Computed values

Formula & Space group & Case & Method & Ionization energy [eV] \\
\hline
In2AlAs2Sb(100) surface & Imm2, #44 & 4.3 Å film & PW91 & 5.13 \\